Calculated properties

1. CH3C(C)O adsorbed on Ru(0001): optB88-vdW//rev-vdW-DF2 (remark: the same calculation in rev-vdW-DF2 missed its lab check) formation energy (against CH4(g), H2O(g) and H2(g)) 2.57 eV
2. atomic Cl adsorbed on bare anatase TiO2(101), adsorbate surface density 0.86 × 10¹⁸ m⁻²: r²SCAN+rVV10 net Bader charge on the adsorbate -0.23 e, vacuum level shift on adsorption 0.15 eV, magnitude of the adsorbate's Hirshfeld spin moment 0.61 μB
3. the sublimation Nb2I10(s) → Nb2I10(g), molecular crystal, space group P-1, 1 formula unit per primitive cell: r²SCAN+rVV10//rev-vdW-DF2 (remark: the same calculation in rev-vdW-DF2 missed its lab check on differences between like compounds) static sublimation energy (no vibrations) 199.9 kJ/mol, sublimation enthalpy at 298 K 195.0 kJ/mol
4. CH3CH(CH3)NCCH2 adsorbed on Si-terminated NiSi2(111): detailed balance with unit sticking on r²SCAN+rVV10//rev-vdW-DF2 (remark: the same calculation in rev-vdW-DF2 missed its lab check on binding energies) log10 of the desorption rate constant in s⁻¹ (200 °C) -6.4, log10 of the desorption rate constant in s⁻¹ (300 °C) -1.9, log10 of the desorption rate constant in s⁻¹ (400 °C) 1.2
5. individual Mo ad-atom on Mo(110) whose topmost layer has one in four atoms replaced by W: DFT-PBEsol (remark: the same calculation in r2SCAN+rVV10 missed its lab check on metal adatoms; the added element's arrangement is assumed) adsorption energy from the free atom (negative if bound) -5.962 eV
6. low-density amorphous InGaZnO$_4$ (5.53 g/cm³) with one O atom replaced by Cl, O site originally coordinated by Ga (1.87 Å) and three In (2.11, 2.24, 2.42 Å), E$_F$ at the CBM, referenced to ½Cl$_2$ and ½O$_2$: HISS (remark: a learned potential made the glass; not checked against measurements; one site in one model; includes a lasting rearrangement of the glass) formation energy (charge +1) 3.07 eV
7. amorphous In-Ga-Zn oxide (In:Ga:Zn = 1:2:1), O atom (bonded to 1 In and 2 Ga; to 2 In and 1 Ga without the defect; 1.48 Å from the defect) at an O vacancy (charge +2; the missing O was bonded to 1 In and 2 Ga; nearest metals Ga at 2.0 Å, In at 2.4 Å, Ga at 2.6 Å, Zn at 2.6 Å and In at 3.2 Å): DFT (r2SCAN) (remark: not checked against measurements; a learned potential made the glass; includes a lasting rearrangement of the glass; without the cell's charged background, about 0.2 eV higher per unit of positive charge; with the core hole its sign may differ) initial-state O 1s binding-energy shift (relative to its element's mean in the defect-free film) 0.86 eV, initial-state O 1s binding-energy shift (relative to the same atom without the defect) 0.39 eV
8. cubic rocksalt (B1) Al$_{0.75}$Sc$_{0.25}$N with 12.5% lutetium substitution on the cation sublattice, unstressed, disorder represented by a single Al$_{30}$Sc$_{12}$Lu$_6$N$_{48}$ quasirandom cell: HSE06 on r²SCAN+rVV10 geometries (remark: the same calculation in r2SCAN+rVV10 missed its lab check) energy relative to the wurtzite phase 161.7 meV per formula unit
9. the gas-phase reaction HfCpCl3 + B(OH)(OSiH3)2 → Hf(OB(OSiH3)2)Cl3 + CpH, second reactant: a molecular model of boron's hydroxyl; surface modeled: silica: transition-state theory with Eckart tunneling on PW6B95-D3(BJ)//ωB97X-D3(BJ) (remark: not checked against measurements; another of the model's groups binds in the highest saddle, which may lie too low; part of the path wasn't followed, so the barrier may be higher) log10 of the rate constant in cm³ molecule⁻¹ s⁻¹ (100 °C, high-pressure limit) -27.1, log10 of the rate constant in cm³ molecule⁻¹ s⁻¹ (200 °C, high-pressure limit) -25.0, log10 of the rate constant in cm³ molecule⁻¹ s⁻¹ (300 °C, high-pressure limit) -23.6, log10 of the rate constant in cm³ molecule⁻¹ s⁻¹ (400 °C, high-pressure limit) -22.5
10. Nb(110) with 3.3×10¹⁴ cm⁻² F adsorbed on the terrace, etch step *NbF3 + *F → NbF4(g) (the Nb is an adatom, and takes F from the terrace), 1.23 nm² slab cell: RPBE//r²SCAN+rVV10 (remark: not checked against measurements; a higher saddle may lie on the way; the product is barely a minimum) reverse barrier (from the adsorbed products) 0.00 eV
11. bare TiN(100), C atom (bonded to 3 H and C; one of 4 alike) of intact adsorbed SiH3(NiPr2), coverage 0.86 per nm²: RPBE ΔSCF on r²SCAN+rVV10 geometries (remark: its lab check passed, but had no case like this; the hole is probably overscreened in this small cell; a charge-transfer final state, so the main line may lie higher) core-level C 1s binding energy (from the Fermi level, calibrated to one measured line) 286.09 eV
12. gaseous GaMe(NCO), name: (isocyanato)(methyl)gallium: ωB97M-V//ωB97X-D3(BJ) Ga 4s share of the orbital emptied by vertical ionization 31 %, Ga 4p share of the orbital emptied by vertical ionization 29 %, C 2p share of the orbital emptied by vertical ionization 18 %, N 2p share of the orbital emptied by vertical ionization 7 %, share of the orbital emptied by vertical ionization that lies outside the free atoms' occupied shells 6 %, root-mean-square radius of the orbital emptied by vertical ionization 1.9 Å
13. clean (111) surface of copper, phenol adsorbed, surface cell area 0.88 nm², p = 10 Pa: transition-state theory on rev-vdW-DF2//r²SCAN+rVV10 (remark: this method missed its lab check on desorption) log10 of the equilibrium fractional coverage by the intact molecule, ignoring reactions (250 °C) -6.6
14. clean Si(001)-2×1, with its top two layers of Ge, reaction AsH3(g) → AsH2* + H* (dissociative adsorption) at the two atoms of one dimer (bare Ge and bare Ge), 2.36 nm² cell: rev-vdW-DF2//r²SCAN+rVV10 (remark: not checked against measurements) adsorption energy before reaction (negative if bound) -0.64 eV, reaction energy (from the separated reactants to the product) -1.38 eV
15. gas-phase ion-pair formation e⁻ + GeMe3Br → GeMe2Br⁺ + CH3⁻ + e⁻: ωB97M-V//ωB97X-D3(BJ) (remark: not checked against measurements) thermochemical threshold energy at 0 K 10.17 eV
16. Te_i (intralayer) in free-standing monolayer 2H-WTe$_2$: r²SCAN+rVV10 (remark: an unsure charge correction; such values missed their lab check) transition level above valence band (-1/-2) 1.72 eV, transition level below conduction band (-1/-2) -0.54 eV, transition level relative to the vacuum level (-1/-2) -3.16 eV
17. TiSi$_2$ [Fddd], free-standing (001) nanofilm (thickness 0.64 nm), a < b < c, 3 atomic layers thick, ordered Cl adlayer on the top surface at 5.1 atoms/nm²: PBEsol on rescaled r²SCAN geometries (remark: this method missed its lab check on elements' work functions) work function (mean of the top and bottom faces) 4.73 eV
18. hexagonal GaN, Sb incorporated on the N sublattice, spin magnetic moments of 1 and 2 μB in charge states +3 and +2, respectively: HISS (remark: the spin is unsure) mass-weighted displacement ΔQ between the charge states (+3/+2) 7.16 amu^½ Å, largest displacement of an atom between the charge states (+3/+2) 0.65 Å
19. wurtzite ZnO [P63mc], Ca on Zn's site: DD-RSH-CAM (remark: a charge may not be stable; a further charge may be stable) highest stable charge 2 e, lowest stable charge 0.00 e
20. loss of CO from PtCl₂(CO) to give PtCl₂ in the gas phase: PBE0-D3(BJ)//ωB97X-D3(BJ) (remark: not checked against measurements) bond dissociation energy at 0 K 1.74 eV
21. a-HfO$_2$ with a surface OH coverage of 6.7 per nm², reaction C4H10O3P* + H* → BuPO3H2 at a full inhibitor layer of butylphosphonic acid (bound by BuPO3H2 + OH* → PC4H10O3* + H2O; 3.3 per nm²), in-plane cell area 1.19 nm²: r²SCAN+rVV10 (remark: this method missed its lab check on layers' densities and losses; one patch of a glass that a learned potential made; other bonds change too) reaction energy (to the adsorbed products) 0.82 eV, reaction energy (to the separated products) 4.00 eV, desorption energy of the gaseous product 3.17 eV
22. gamma2′-AuCd, r2SCAN-relaxed structure, b < a < c: DFT (r2SCAN) ballistic conductance per area (across the (001) plane) 0.778 ×10¹⁵ S/m², ballistic conductance per area (across the (100) plane) 0.815 ×10¹⁵ S/m², ballistic conductance per area (across the (010) plane) 0.810 ×10¹⁵ S/m², ballistic conductance per area (across the (110) plane) 0.810 ×10¹⁵ S/m², ballistic conductance per area (across the (101) plane) 0.813 ×10¹⁵ S/m², ballistic conductance per area (across the (011) plane) 0.791 ×10¹⁵ S/m²
23. the aqueous cleavage of the Si-O bond of Si(OSiH3)2F-OSiH3 (a cluster model of SiO2) by H2PO4⁻, 3 further explicit waters, etchant at 1 mol/L, associative path: ωB97M-V/C-PCM//B3LYP-D4 (remark: this method missed its lab check) Gibbs energy barrier at 25 °C (largest rise from the reactants or any minimum reached first) 42.4 kJ/mol, log10 of the Eyring rate per bond in s⁻¹ (25 °C, 1 mol/L of etchant) 5.4
24. carbon-doped oxide (SiCOH) with two CH3 for every three Si (amorphous Si$_{27}$C$_{18}$O$_{45}$H$_{54}$ model), reaction Si-O + HF → Si-F + H-O of one molecule with one Si-O bond, at a typical Si–O–Si linkage of 145°, breaking bond 1.61 Å, target Si bonded to 4 O, leaving O to 2 Si: r²SCAN+rVV10 (remark: this method missed its lab check on reaction energies; the glass is a bond-switching model) reaction energy (from the free gas and the empty glass, negative if favourable) -0.41 eV
25. t-Hf$_{0.5}$Zr$_{0.5}$O$_2$ (110) slab in vacuum (P42/nmc, 5 cation layers), indices in the a, b, c = 3.6, 3.6, 5.2 Å setting, Hf/Zr alternating plane by plane, adsorbate-free: one-shot HSE06 on r²SCAN+rVV10 orbitals and geometries (remark: not checked against measurements; the film left that phase as it relaxed, and what it became depends on the search; the k-mesh can miss a band edge) ionisation energy (face with the higher vacuum level) 8.23 eV, ionisation energy (face with the lower vacuum level) 8.15 eV, electron affinity (face with the higher vacuum level) 2.96 eV, electron affinity (face with the lower vacuum level) 2.89 eV, theoretical band gap (counting any surface states) 5.3 eV
26. a shorted capacitor of wurtzite AlN (0001) between Pd(110) electrodes, 8 cation planes thick, fcc Pd strained to fit the film, abrupt single-domain model, planes counted from the interface that the polarization points away from: r²SCAN+rVV10 (remark: not checked against measurements) out-of-plane polar cation-anion offset in cation plane 1 0.51 Å, out-of-plane polar cation-anion offset in cation plane 2 0.57 Å, out-of-plane polar cation-anion offset in cation plane 3 0.57 Å, out-of-plane polar cation-anion offset in cation plane 4 0.57 Å, out-of-plane polar cation-anion offset in cation plane 5 0.57 Å, out-of-plane polar cation-anion offset in cation plane 6 0.58 Å
27. two-atom system of uncharged Co and Ni in free space, head-on approach along the lowest potential curve found, at the stated c.m. energy: scalar-relativistic r²SCAN (remark: not checked against measurements; r2SCAN's free Co atom has a configuration that isn't the lowest in CCSD(T)) distance of closest approach (at 1 eV) 1.603 Å, distance of closest approach (at 3 eV) 1.514 Å, distance of closest approach (at 10 eV) 1.347 Å, distance of closest approach (at 30 eV) 1.154 Å, distance of closest approach (at 100 eV) 0.931 Å, distance of closest approach (at 300 eV) 0.721 Å
28. YAG (Y$_3$Al$_5$O$_{12}$), P incorporated on the O sublattice, atoms exchanged with reservoirs of the pure elements: rev-vdW-DF2 with HSE06 band edges (remark: not checked against measurements) formation energy with Fermi level in mid gap 8.45 eV, most stable charge with Fermi level in mid gap 1 e
29. wurtzite AlN [P63mc], C on Al's site, charge -1, Cs symmetry, atom: the defect's C, with 3 N and 2 Al as neighbours: HSE06 at r²SCAN's lattice single-atom (Einstein) wavenumber (stiffest axis, with all other atoms held) 719 cm-1
30. outward diffusion of H at the Al-terminated γ-TiAl(110) surface, indices of the four-atom cell, 1.5 H atoms/nm², from its most stable site 2.15 to 4.3 Å deep to that up to 2.15 Å deep: RPBE on rescaled rev-vdW-DF2 geometries (remark: not checked against measurements) overall barrier (without zero-point energy) 0.16 eV
31. Rh [Fm$\bar{3}$m], relaxed [111] tensile loading at a fixed hydrostatic pressure of 8 GPa, with the pressurized crystal as the stress and strain reference: DFT (r2SCAN) (remark: run without spin, though a magnetic state lies lower at the highest stress; past the first instability in r2SCAN) shortest Rh-Rh distance (among the unstrained crystal's neighbours, at the highest stress) 2.58 Å, longest Rh-Rh distance (among the unstrained crystal's neighbours, at the highest stress) 3.05 Å
32. the Σ3 (774)/(558)[1-10] asymmetric tilt grain boundary in bcc W: PBEsol + Landauer transport (remark: the same calculation in r2SCAN missed its lab check) specific resistance 1.41 fΩ m², mean electron reflection probability (incident from the (774) grain) 56.3 %, mean electron reflection probability (incident from the (558) grain) 56.5 %, Landauer conductance per area 0.4008 ×10¹⁵ S/m²